Computed values

Tl2CdGeTe4 (I-42m) by r²SCAN+rVV10 -> theoretical density 7.24 g cm⁻³, energy above the convex hull of competing phases -14 meV/atom, cohesive energy E<sub>c</sub> 2.84 eV atom⁻¹